At the r2SCAN+rVV10//rev-vdW-DF2 level, the step in which adsorbed N2H4 and adsorbed Cl react to give adsorbed NH2NH and adsorbed HCl on Rh(111) (remark: the same calculation in rev-vdW-DF2 missed its lab check; the slab's lower magnetic state isn't used) shows an activation barrier with respect to the separately adsorbed reactants of 1.63 eV.
At the rev-vdW-DF2 level, the step in which adsorbed MoO(OH)F2 and adsorbed H react to give adsorbed MoOF2 and adsorbed H2O on Mo(110) (remark: this method missed its lab check; the saddle is only one stage's, and another may be higher; DFT didn't follow the whole path) shows an activation barrier with respect to the separately adsorbed reactants of 1.74 eV.
According to RPBE//rev-vdW-DF2, the reaction RuCp2* + H* → Ru(Cp)* + CpH* on Ru(0001) precovered with 7.5 H per nm² (1.59 nm² cell) (remark: the path may rise further; only an estimate, as no saddle converged) has an activation barrier with respect to the separately adsorbed reactants of 2.19 eV.
At the r2SCAN+rVV10//rev-vdW-DF2 level, the reaction Ir(chd)* + O* → Ir* + cyclo[CH(O)CHCH2CH2CHCH]* on Ir(111) (chd: 1,3-cyclohexadiene) (remark: the same calculation in rev-vdW-DF2 missed its lab check; the saddle is only one stage's, and another may be higher; a much lower path may exist; DFT didn't follow the whole path) shows an activation barrier with respect to the separately adsorbed reactants of 2.28 eV.